First-principles data

When the dissociation of cyclo[C(CH$_2$CO)CHCHCHCH]* into cyclo[C(CH$_2$)CHCHCHCH]* and CO* on Ir(100) is calculated with harmonic transition-state theory on rev-vdW-DF2 (remark: this method missed its lab check on barriers), the log10(k$_f$/s⁻¹) at 200 °C is 6.0, the log10(k$_f$/s⁻¹) at 300 °C is 7.5, the log10(k$_f$/s⁻¹) at 400 °C is 8.5 and the log10 of the site-normalized backward rate constant in s⁻¹ at unit coverages, 300 °C is -2.9. When a (110) superlattice of perovskite SrTiO3 and SrZrO3 (3 and 1 cation planes in turn, stress-free, space group P21, pseudocubic axes a ≤ b) is calculated with r2SCAN+rVV10 (remark: not checked against measurements), the a-axis length is 3.926 Å, the unit cell parameter b is 3.968 Å, the unit-cell edge length c is 3.979 Å, the volume per f.u. is 61.99 Å³, the mean bridging-anion bond angle between neighbouring octahedra is 166.9 ° and the greatest deviation of any interaxial angle from 90° is 0.1 °. We ran r2SCAN-D4/SMD//B3LYP-D4 on the aqueous cleavage of the Si-O bond of Si(OH)3-OAs(OH)2 (a cluster model of arsenic-doped oxide) by HO2⁻ (keeping its O-O bond) (1 M etchant, 3 more waters treated explicitly, associative channel) (remark: this method missed its lab check; the change with temperature is unreliable) and found that its base-10 logarithm of the per-bond Eyring rate in s⁻¹ at 80 °C and an etchant concentration of 1 mol L⁻¹ is 6.3. When the aqueous cleavage of the Si-H bond of SiH-H on an edge of a ten-atom cage cut from silicon and capped with H, as on a (100) face (a cluster model of silicon) by HF2⁻ with NH4⁺ (extra explicit H2O: 3, etchant: 1 mol/L, preassociated, mechanism: associative) is calculated with PBE0-D3(BJ)/SMD//B3LYP-D4 (remark: this method missed its lab check), the Gibbs energy of activation at 25 °C taken as the largest increase from the reactants or any preceding minimum is 85.0 kJ/mol and the log10(k$_{Eyring}$/s⁻¹) per bond at 25 °C with 1 mol/L pre-associated etchant is -2.1. We ran HSE06 on r2SCAN geometries on an O atom (bonded to 2 Ga and 1 Zn; 3.43 Å from the defect) at an O vacancy holding one H (charge +1; as H on metal; the missing O was bonded to 3 Ga; nearest metals Ga at 1.8 Å, Ga at 1.8 Å, Ga at 2.0 Å, Zn at 2.9 Å and Ga at 3.0 Å) in amorphous Ga-Zn oxide (Ga:Zn = 5:1) (remark: such values missed their lab check; a learned potential made the glass) and found that its ¹⁷O quadrupole coupling C_Q (eQV_zz/h) is 5.08 MHz. When the reaction NMe2* + H* → HNMe2 (ligand's removal by adsorbed hydrogen; following HNMe2 → NMe2* + H*) on bare Co(0001) (0.84 nm² cell) is calculated with transition-state theory on RPBE//r2SCAN+rVV10 (remark: not checked against measurements), the log10 k (k in s⁻¹) at 100 °C is -1.3, the log10 k (k in s⁻¹) at 200 °C is 1.8, the log10 k (k in s⁻¹) at 300 °C is 3.8 and the log10 k (k in s⁻¹) at 400 °C is 5.3. We ran r2SCAN with half a core hole on an O atom (neighbours Ga at 1.81 Å (which has 4 O), Ga at 1.84 Å (4 O), Ga at 2.16 Å (5 O)) in amorphous Ga2O3 (defect-free, quenched sample 7, 1 eV broadening, energy scale calibrated to ZnO's measured peak) (remark: such values missed their lab check; a learned potential made the glass) and found that its E$_{onset}$ (O K-edge, σ = 0.25 Mb) is 532.29 eV, its intensity-weighted mean energy of the O K-edge absorption (528–548 eV) is 539.41 eV, its position of the 1st of 4 absorption peaks at the O K edge is 534.1 eV, its energy of the 2nd of 4 maxima in the oxygen K-edge X-ray absorption spectrum is 537.0 eV, its hν at O K-edge XAS peak 3 of 4 is 540.0 eV and its energy position of peak 4 of 4 in the O K-edge X-ray absorption near-edge structure is 545.8 eV. When the gas-phase ligand exchange NbH3Cp2 + SiH2Cl2 → NbH2Cp2Cl + SiH3Cl is calculated with transition-state theory with Eckart tunneling on ωB97M-V//ωB97X-D3(BJ) (remark: not checked against measurements; part of the path wasn't followed, so the barrier may be higher), the log10 of the fraction of collisions leading to reaction at 100 °C (high-pressure limit) is -18.7, the log10 of the fraction of collisions leading to reaction at 200 °C (high-pressure limit) is -15.9, the log10 of the fraction of collisions leading to reaction at 300 °C (high-pressure limit) is -14.0 and the log10 of the fraction of collisions leading to reaction at 400 °C (high-pressure limit) is -12.7. We ran DD-PBE0 on HSE06 geometries on a complex of substitutional Hf on the Al site and substitutional Mg on the Al site (Hf$_{Al}$–Mg$_{Al}$) in wurtzite aluminum nitride (charge -1, spin 1/2, about Cs symmetry, nucleus: N with 4 Al at 1.87 to 1.90 Å, 3.55 Å from the atom with the most spin) and found that its isotropic hyperfine parameter A$_{iso}$ of ¹⁴N is 25.7 MHz, its ¹⁴N anisotropic hyperfine constant b (A∥ = a + 2b) is 1.55 MHz and its Voronoi atomic spin population ρ is 0.047 electrons. When an O atom (bonded to 1 In, 2 Ga and 1 Zn; 3.85 Å from the defect) at interstitial H (charge +1; as a hydroxyl; nearest metals Ga at 2.4 Å, Ga at 2.4 Å, Ga at 2.7 Å, In at 3.1 Å and Ga at 3.1 Å) in a-InGaZnO (In:Ga:Zn = 1:4:1) is calculated with HSE06 on r2SCAN geometries (remark: such values missed their lab check; a learned potential made the glass), the ¹⁷O quadrupole coupling C_Q (eQV_zz/h) is 2.01 MHz. When Ca migration by the vacancy mechanism in TaN (space group P-6m2) (on Ta's site, paired with a vacancy of Ta) is calculated with RPBE on r2SCAN geometries (remark: not checked against measurements; a structure wasn't relaxed in its final electronic state), the vacancy–solute binding energy, positive for attraction is 0.91 eV. We ran r2SCAN ΔSCF on r2SCAN+rVV10 geometries on a surface Si atom (bonded to 4 Co and 3 Si, and to Hf of the adsorbate; 1.5 Å below the adsorbate-free surface's top heavy atom) beside reacted HfI4 (split into HfI3 (on Co and Si) and I (on Co and Si)) on uncovered (111) face of CoSi$_2$ with a terminal silicon–cobalt–silicon trilayer (0.91 nm⁻² coverage) (remark: its lab check passed, but had no case like this; other products may be lower) and found that its Si 2p3/2 binding energy (referenced to the Fermi level, calibrated to one measured line) is 99.31 eV, its Si 2p3/2 core-level shift with respect to the substrate line is -0.08 eV, its ΔBE_initial(Si 2p3/2) vs. substrate peak is -0.02 eV and its relaxation contribution to the Si 2p3/2 chemical shift with respect to the substrate peak is -0.06 eV. When the band of the O-H stretch of hydrogen-bonded OH bonded to Mo (one mode per cell) at the reacting site after the step O-MoCl3(OH)* + H2O → O-MoCl2(OH)2* + HCl (earlier: MoCl5 binds at O-H and loses Cl as HCl, then H2O replaces the grafted group's Cl with OH, releasing HCl) on α-cristobalite SiO$_2$(101) surface with 4.9 single silanol groups per nm² (slab model with a cell area of 1.6 nm²) is calculated with rev-vdW-DF2 (remark: such values missed their lab check in r2SCAN+rVV10; the product may have lower forms), the ω$_{harm}$ is 3010 cm⁻¹. When a complex of substitutional In and O at an interstitial site (In$_{Si}$–O$_{i}$) in diamond cubic silicon (space group Fd-3m, no. 227) (μ$_{tot}$(q = +1) = 0 μB, μ$_{tot}$(q = 0) = 1 μB) is calculated with HSE06 hybrid DFT (remark: such values missed their lab check), the PL FWHM (0 K, electron capture, initial charge +1) is 0.15 eV. We ran rev-vdW-DF2 on gaseous Au(C9H18N2)(hmds) (C9H18N2 has SMILES CC(C)N1[C-]=[N+](C(C)C)CC1) (from the C2/c polymorph, 2 formula units per primitive cell) and found that its lowest harmonic frequency is 13 cm⁻¹. We ran DD-PBE0 on HSE06 geometries on a complex of substitutional Li on the Zn site and the Zn vacancy (Li$_{Zn}$–V$_{Zn}$) in wurtzite zinc oxide (space group P6$_3$mc, no. 186) (charge -1, spin 1, about C1 symmetry, nucleus: Zn with 4 O at 1.94 to 2.00 Å, 5.33 Å from the atom with the most spin) (remark: the isotropic part lacks core polarization) and found that its isotropic part of the zinc-67 hyperfine coupling is -9.08 MHz and its ⁶⁷Zn anisotropic hyperfine constant b (A∥ = a + 2b) is -0.86 MHz.